Simulation summary

## CaF2 in Fm-3m, +2.4% biaxial strain parallel to (001), zero out-of-plane strain
DFT (PBEsol) results
static dielectric constant: 9.4
expt.: unstrained CaF2 (fluorite, Fm-3m): static permittivity 6.81

## BVO4 in I-4, uniaxial [110] strain of +0.8%
DFT (PBEsol) results
static dielectric constant: 7.3